α-cristobalite SiO$_{2}$(101) surface with 4.9 single silanol groups/nm², reaction Si-O-H* + Sn(NMe2)4 → Si-O-Sn(NMe2)3* + HNMe2 (next cycle's ligand exchange; following O-H* + SiCl4 → O-SiCl3* + HCl and then O-SiCl3* + H2O → O-SiCl2(OH)* + HCl and then O-SiCl2(OH)* + H2O → O-SiCl(OH)2* + HCl and then O-SiCl(OH)2* + H2O → O-Si(OH)3* + HCl; the grafted Si is bonded to one O of the surface), simulation cell of area 1.63 nm²
functional: r2SCAN+rVV10
zero-point correction to the activation barrier (from the adsorbed state): -0.10 eV
zero-point correction to the transition-state energy (relative to the separated reactants): -0.08 eV
zero-point correction to the adsorption energy before reaction: 0.02 eV
zero-point correction to the reaction energy (from the separated reactants to the separated products): -0.01 eV